| Formula | Symmetry | System | Method | Remark | Ordinary Hall effect (OHE) coefficient in a weak a-axis magnetic field at 295 K (negative for electrons) [×10⁻¹⁰ m³/C] | Ordinary Hall coefficient R_0 in the low-field limit (T = 295 K, H ∥ c, negative for electrons) [×10⁻¹⁰ m³/C] | Orientationally averaged weak-field ordinary Hall coefficient at 295 K [×10⁻¹⁰ m³/C] |
|---|---|---|---|---|---|---|---|
| Zr2SnC MAX phase | P63/mmc | r2SCAN structure | r²SCAN + Boltzmann transport with a constant relaxation time | this method missed its lab check on Hall coefficients for a constant mean free path; a component's sign depends on the scattering that is assumed | -4.08 | -1.07 | -3.08 |